Simulation summary

ωB97X-D3(BJ) gives gaseous SnH3(hmds)⁻ (doublet, anion of: (bis(trimethylsilyl)amido)trihydridotin) a Hirshfeld charge of the tin atom of 0.12 e, a min. Hirshfeld charge, single terminal H on central Sn of -0.19 e, a maximum Hirshfeld charge among terminal H ligands on the Sn center of -0.13 e, a net Hirshfeld charge on the bis(trimethylsilyl)amide (HMDS) ligand of -0.66 e, a net Hirshfeld spin population at the Sn site of 0.55 and a lowest Hirshfeld spin population among terminal H ligands on the Sn center of 0.01.